First-principles data

| compound | symmetry | functional | remark | V/N [Å³ per atom] |
|---|---|---|---|---|
| AgCu | P4/mmm | SevenNet-l3i5 (machine-learned potential) | - | 15.0 |
| Ti₄SnN₂O | Amm2 | r2SCAN | - | 12.0 |
| MoIr5RhGa | Pmmm | PET-MAD-S 1.6 (machine-learned potential) | - | 14.2 |
| Ti₂MoNi | P4/mmm | PBEsol | - | 14.2 |
| Hg₈N₄I₃Cl | P-3m1 | PBEsol | - | 27.3 |
| Cs₂RbTaS₂Se₂ | Fmm2 | r2SCAN | - | 38.1 |
| ZrNb₂Mo | P4/mmm | r2SCAN | - | 18.5 |
| Mn₃Ir₂Se₈ | C2/m | MACE-MPA-0 (machine-learned potential) | not the ground state | 22.6 |
| CsRbCd₂Sb₂ | P4mm | r2SCAN+SOC | - | 36.1 |
| MgPbP2 | I-42d | B3LYP | - | 27.3 |
| Ti₈Cd₂CuAg | Pmm2 | PBEsol | - | 16.7 |
| Co5Pd | P-3m1 | r2SCAN | - | 11.6 |
| CsRbAg6TeS3 | Cm | r2SCAN | - | 32.1 |
| AuCu₅Sn₆ | P-31m | PBEsol | - | 19.0 |
| CuSbTe | Pnma | MACE-MPA-0 (machine-learned potential) | - | 29.6 |
| Mg₄SnGeO₈ | F-43m | SCAN0 | - | 10.4 |
| YPd₂Zn₄ | P4₂/mnm | r2SCAN | - | 16.6 |
| HfVTa4Si4 | P4/m | r2SCAN | - | 15.5 |
| Co8BC3 | C2/m | MACE-MPA-0 (machine-learned potential) | - | 9.2 |
| Cs2InBiI6 | R3 | r2SCAN0 | doubtful | 49.2 |
| TlInZrBr6 | R3 | r2SCAN+rVV10 | - | 31.9 |
| Ru₂PtAg | R3m | PBEsol | - | 14.6 |
| CoNi₂Si₃ | P2₁/m | r2SCAN | - | 11.2 |
| BaTl₂Mo₂O₈ | R-3m | r2SCAN | - | 18.0 |